Compound & System & Theory & Remark & Result \\
\hline
Lu-doped wurtzite Al0.67Sc0.33N with Lu on 12.5% of cation sites & unstressed, disorder represented by a single Al26Sc16Lu6N48 quasirandom cell & r²SCAN+rVV10 & - & mean BEC of Al perpendicular to c 2.68 e; average cc component of the Born effective charge tensor of Al 2.76 e; mean BEC of Sc perpendicular to c 3.03 e; average cc component of the Born effective charge tensor of Sc 3.32 e; mean BEC of Lu perpendicular to c 2.85 e; average cc component of the Born effective charge tensor of Lu 3.23 e \\
Ca-Si co-doped wurtzite AlN with 16.7% Ca and 16.7% Si on the cation sites & unstressed, disorder represented by a single Al32Ca8Si8N48 quasirandom cell & r²SCAN+rVV10 & - & mean BEC of Al perpendicular to c 2.59 e; average cc component of the Born effective charge tensor of Al 2.70 e; mean BEC of Ca perpendicular to c 2.19 e; average cc component of the Born effective charge tensor of Ca 2.21 e; mean BEC of Si perpendicular to c 3.10 e; average cc component of the Born effective charge tensor of Si 3.16 e \\
polar Pca2₁ phase of Hf0.5Zr0.5O2 with 12.5 cat.% Al and compensating vacancies on 3.12% of O sites & (001) film, biaxial strain ε = 0%, one quasi-random cation arrangement in a Hf14Zr14Al4O62 cell & r²SCAN+rVV10 & a more distorted form of the stress-free polar phase is lower & mean Born dynamical charge of Al 3.33 e; mean Born dynamical charge of Hf 5.15 e; mean Born dynamical charge of Zr 5.24 e; mean Born dynamical charge of O -2.56 e \\
Mg-Si co-doped wurtzite Al0.75Sc0.25N with 4.17% Mg and 4.17% Si on the cation sites & unstressed, disorder represented by a single Al32Sc12Si2Mg2N48 quasirandom cell & r²SCAN+rVV10 & - & mean BEC of Al perpendicular to c 2.61 e; average cc component of the Born effective charge tensor of Al 2.74 e; mean BEC of Si perpendicular to c 3.23 e; average cc component of the Born effective charge tensor of Si 3.28 e; mean BEC of Sc perpendicular to c 2.98 e; average cc component of the Born effective charge tensor of Sc 3.25 e \\
wurtzite Al0.83Sc0.17N with Gd on 8.33% of the cation sites & stress-free, one quasi-random Al36Sc8Gd4N48 cell & r²SCAN+rVV10 & - & mean BEC of Al perpendicular to c 2.62 e; average cc component of the Born effective charge tensor of Al 2.73 e; mean BEC of Gd perpendicular to c 3.06 e; average cc component of the Born effective charge tensor of Gd 3.34 e; mean BEC of Sc perpendicular to c 3.03 e; average cc component of the Born effective charge tensor of Sc 3.30 e \\
aluminum–yttrium co-doped tetragonal ZrO2 (P42/nmc), on 6.25% and 6.25% of cation sites respectively, with 3.12% of O sites vacant as compensation & unstressed, disorder represented by a single Zr28Al2Y2O62 quasirandom cell & r²SCAN+rVV10 & - & mean Born dynamical charge of Al 3.20 e; mean Born dynamical charge of Zr 5.35 e; mean Born dynamical charge of Y 3.99 e; mean Born dynamical charge of O -2.65 e \\
O-deficient, Al-doped monoclinic Hf0.5Zr0.5O2 (P21/c), 6.25% of cation sites holding Al and 1.56% of O sites empty for charge neutrality & coherent with the (001) plane of the polar phase at +1% biaxial strain, in its own most stable orientation, one SQS supercell (Hf15Zr15Al2O63) & r²SCAN+rVV10 & - & mean Born dynamical charge of Al 3.33 e; mean Born dynamical charge of Hf 5.12 e; mean Born dynamical charge of Zr 5.22 e; mean Born dynamical charge of O -2.57 e \\
wurtzite-structure Al0.75Sc0.25N with 6.25% cation-site occupancy by hafnium and 2.08% charge-compensating metal-site vacancies & (0001) film, biaxial strain ε = -1%, one quasi-random cation arrangement in an Al32Sc12Hf3N48 cell & r²SCAN+rVV10 & - & mean BEC of Al perpendicular to c 2.64 e; average cc component of the Born effective charge tensor of Al 2.74 e; mean BEC of Sc perpendicular to c 3.01 e; average cc component of the Born effective charge tensor of Sc 3.33 e; mean BEC of Hf perpendicular to c 3.65 e; average cc component of the Born effective charge tensor of Hf 4.52 e \\
Ga-Gd co-doped wurtzite AlN with 12.5% Ga and 12.5% Gd on the cation sites & unstressed, disorder represented by a single Al36Ga6Gd6N48 quasirandom cell & r²SCAN+rVV10 & - & mean BEC of Al perpendicular to c 2.59 e; average cc component of the Born effective charge tensor of Al 2.72 e; mean BEC of Gd perpendicular to c 3.19 e; average cc component of the Born effective charge tensor of Gd 3.29 e; mean BEC of Ga perpendicular to c 2.61 e; average cc component of the Born effective charge tensor of Ga 2.82 e \\
charge-compensated wurtzite Al0.83Sc0.17N with 4.17% of the cation sites and 4.17% of the N sites vacant & unstressed, disorder represented by a single Al38Sc8N46 quasirandom cell & r²SCAN+rVV10 & - & mean BEC of Al perpendicular to c 2.56 e; average cc component of the Born effective charge tensor of Al 2.68 e; mean BEC of Sc perpendicular to c 3.00 e; average cc component of the Born effective charge tensor of Sc 3.21 e; mean BEC of N perpendicular to c -2.64 e; average cc component of the Born effective charge tensor of N -2.77 e \\
In-doped wurtzite Al0.67Sc0.33N with In on 2.08% of cation sites & unstressed, disorder represented by a single Al31Sc16InN48 quasirandom cell & r²SCAN+rVV10 & - & mean BEC of Al perpendicular to c 2.64 e; average cc component of the Born effective charge tensor of Al 2.76 e; mean BEC of Sc perpendicular to c 3.00 e; average cc component of the Born effective charge tensor of Sc 3.25 e; mean BEC of In perpendicular to c 2.67 e; average cc component of the Born effective charge tensor of In 2.82 e \\
w-AlN with 16.7% B on the cation sublattice, ordered as complete columns parallel to c & Al40B8N48 supercell, cell shape and volume relaxed to zero stress & r²SCAN+rVV10 & - & mean BEC of Al perpendicular to c 2.54 e; average cc component of the Born effective charge tensor of Al 2.73 e; mean BEC of B perpendicular to c 2.30 e; average cc component of the Born effective charge tensor of B 2.25 e; mean BEC of N perpendicular to c -2.50 e; average cc component of the Born effective charge tensor of N -2.65 e \\